DFT-PBEsol predicts that BaSr3Zn2 (P4mm, No. 99) (-1% uniaxial strain along [001]) has a density of states within about 0.2 eV of the Fermi level of 0.828 states/eV per atom, an energy relative to the unstrained cell of 0.337 meV/atom and a uniaxial stress, positive in tension of -0.315 GPa. DFT (r2SCAN) predicts that NiAuIn (Imma, No. 74) has a longest distance from Ni to its first shell of neighbours of 2.765 Å. HSE12 gives Mg2ScCu3 (P4/mmm) a theoretical band gap of 0.00 eV. DFT-PBEsol gives CoIr5 (P4/mmm, No. 123) a transverse speed of sound in a polycrystal of 3.260 km/s and an elastic Debye temperature of 452.3 K.